At the PBE0-D4//rev-vdW-DF2 level, solid MgNb2(C2H6O)2(OEt)12 (C2H6O has SMILES CCO) (molecular crystal, space group P-1, 1 formula unit per primitive cell, an ordered model of a disordered crystal) (remark: the same calculation in rev-vdW-DF2 missed its lab check on differences between like compounds) shows a ΔH_subl at T = 298 K of 131.5 kJ mol⁻¹.